Within r2SCAN, Bi1 Li4 O6 Tl1 [C2] is found to have a net magnetic moment μ of 0.00 Bohr magnetons per atom.
Zn4Te3Se [P-43m] was studied in r²SCAN+rVV10, where its formation enthalpy equals -0.59 eV/atom.
Within r²SCAN+rVV10, As1 Ca3 La1 Se3 [I4̄3m] is found to have a shear modulus of elasticity of 38 GPa and a tensile modulus of 92 GPa.
The (0001) surface of Bi8Se9 [R-3m] was studied in r²SCAN+rVV10, where its surface energy σ equals 0.15 J/m^2.
Within the study of doping limits (r²SCAN, against HSE06's band edges), Cs1 Mg4 P3 [P4/mmm] is found to have a p-type doping limit relative to the valence band maximum of 0.18 eV, an E_C − E_F at the n-type doping limit of -0.48 eV and a higher of the two doping limits, each measured into the gap from its band edge of 0.18 eV.
Within r²SCAN+rVV10, Sc1 Se3 Y1 [Fddd] is found to have a formation enthalpy of -2.06 eV/atom.
Ge4 K8 O17 Zn4 [P2₁] was studied in r2SCAN, where its shear modulus of elasticity equals 28 GPa and its tensile modulus equals 73 GPa.
A (100)-oriented surface of In1 Pd1 Sn1 [F4̄3m] was studied in r2SCAN, where its surface energy σ equals 0.94 J/m^2.
Na2 Nb2 O12 Si3 [C2/c] was studied in HSE06, where its calculated E_g equals 4.85 eV.
Within r2SCAN, Li1 Rb7 Si8 [Pa3̄] is found to have a shear modulus of elasticity of 9 GPa and a tensile modulus of 22 GPa.
Within r2SCAN, Ru2GaAlGe [I4mm] is found to have a compression modulus of 200 GPa.
Al2 B1 Ga3 La6 O24 Sc4 [C2] was studied in HSE06, where its V/N equals 13.0 Å3/atom.